Compound, Symmetry, System, Theory, Remark, Result, expt.
ZrHfCo4Si4, Cmmm, -, GGA-PBE, -, density of states N(E) averaged over approximately EF ± 0.4 eV 0.583 states/eV per atom; alloy formation enthalpy from the I4/mmm parent compounds Co2HfSi2 and Co2ZrSi2 0.248 meV per atom, -
Sn4Te3S, Pm-3m, -, PET-OMat-S (machine-learned potential), -, Debye temperature (elastic) 195.4 K, -
indium(II) sulfide (InS), P63/mmc, "nanosheet, 4 layers", RPBE+D3(BJ), -, calculated band gap Eg 1.13 eV, "bulk InS (orthorhombic, Pnnm): band gap 1.9 eV"
Al4Cu3, C2/m, "Cd_Al (next to 5 Al and 7 Cu), 1 in 20", GGA-PBE, -, "cell length a 8.793 Å; lattice parameter b 2.888 Å; c-axis lattice parameter 7.937 Å; ⟨dNN⟩ (dopant site, 12-fold coordination) 2.802 Å; volume change per atom 1.108 %", -
TaNb5P6, Imm2, "(010) surface, 15.1 Å film", GGA-PBEsol, doubtful: it includes the strain energy of another functional's geometry, specific surface energy 2.91 J/m², -
Si3C2Ge, I-4m2, "(100) surface, 6.5 Å film", revPBE+D3(BJ), doubtful: it includes the strain energy of another functional's geometry, specific surface energy 1.74 J/m², -
Ga2AlP3, Imm2, "(100) surface, 3.9 Å film", GGA-PBEsol, -, ionisation energy 5.73 eV, -
NbTaC2, P4/mmm, "B_C (next to 4 Nb and 2 Ta), 1 in 16", vdW-DF, -, density of states N(E) averaged over approximately EF ± 0.4 eV 0.347 states/eV per atom, -
antifluorite Li2S, Fm-3m, "(110) surface, 6.1 Å film", HSE, -, EA 1.91 eV, -
anti-CdCl2-type dicesium oxide, -, "N_O, 25% N", GGA-PBEsol, doubtful, c-axis lattice parameter 20.94 Å; volume change per atom 4.329 %, -
Al2GaInN4, I-4, "(100)-oriented surface, 11.5 Å film", rVV10, doubtful: it includes the strain energy of another functional's geometry, specific surface energy 2.67 J/m², -
SnPtMgLi, F-43m, "neutral V_Li, 32-atom cell", RPBE, -, density of states N(E) averaged over approximately EF ± 0.4 eV 0.270 states/eV per atom, -
sodium tetrathioarsenate (Na3AsS4), P-421c, "(001)-oriented surface, 7.2 Å film", GGA-PBE, -, EA 4.06 eV, -
NiTiGe2, Pmn21, "(100)-oriented surface, 3.9 Å film", r²SCAN, -, specific surface energy 1.10 J/m², -
LiC, Immm, "neutral Li_i, 32-atom cell, Li-rich", rSCAN, doubtful: it includes the strain energy of another functional's geometry, defect formation enthalpy ΔHf 0.62 eV, -
ScYN2, C2/m, -, GGA-PBEsol, -, minimum interatomic distance 2.243 Å, -